First-principles data

methylated a-SiO$_2$ representing SiOCH, with surface densities of 2.8 nm⁻² for Si-CH$_3$ and 1.4 nm⁻² for OH, reaction O-H* + Ru(acac)2(CO)2 → O-Ru(acac)(CO)2* + Hacac (Ru(acac)2(CO)2 = bis(acetylacetonato)dicarbonylruthenium), 1.45 nm² of surface per supercell by r2SCAN+rVV10 (remark: not checked against measurements; one patch of a glass that a learned potential made; the slab may have a lower form) => reaction energy to the adsorbed products, relative to the separated reactants -0.71 eV, E(separated products) − E(separated reactants) 1.14 eV, ΔE$_r$ for non-interacting reactants going to non-interacting products, with the surface annealed 0.84 eV, product desorption energy 1.85 eV
In in place of Al at the 180° domain wall on (10-10) in wurtzite AlN, the zigzag inversion boundary IDB*, charge 0, one defect per 185 Å² of wall, wall moving held flat by PBEsol on r2SCAN+rVV10 geometries (remark: not checked against measurements) => E$_a$ for the wall step through the defect, easier direction 5.680 eV, migration barrier for the domain-wall step through the defect, harder direction 5.767 eV, overall energy barrier for the domain wall to pass the defect, easier direction 5.832 eV, ΔE$_{barrier}$ for the DW to pass the defect, overall, harder direction 5.837 eV, E$_b$ of the pristine domain wall (same wall area) 5.594 eV
ZnEt2 adsorbed on TiN(111), with a full layer of O in the places of the next N, intact molecule, surface coverage 0.68 nm^-2 by vdW-DF2 (remark: not checked against measurements; an idealized termination) => adsorption energy, negative when adsorption is favourable -0.51 eV
m-HfO$_2$ (010) slab in vacuum (P21/c, 6 cation layers), with 2 adsorbed H$_2$O per face in a 26 Å² surface unit cell by one-shot HSE06 on r2SCAN+rVV10 orbitals and geometries (remark: not checked against measurements; sensitive to the arrangement of H) => IE shift vs. bare film (from bulk E$_v$, avg. of both faces) -2.31 eV